Calculated properties

When one H atom captured in an O vacancy in a-InSnZnO_x (In:Sn:Zn = 4:1:1) is calculated with HSE (remark: a learned potential made the glass; not checked against measurements; in r2SCAN it would probably ionise first at some sites), the standard deviation over sites of the lowest single-hop barrier (charge +1, H moves among the metals) is 0.66 eV and the standard deviation over sites of the lowest single-hop barrier (charge +1, from H on metal to a hydroxyl) is 0.36 eV.
We ran DD-PBE0 on an O vacancy holding one H in amorphous In-Sn oxide (In:Sn = 5:1) (remark: a learned potential made the glass; not checked against measurements; in r2SCAN it would probably ionise first at most sites) and found that its standard deviation over sites of the lowest single-hop barrier (charge +1, H moves among the metals) is 0.55 eV.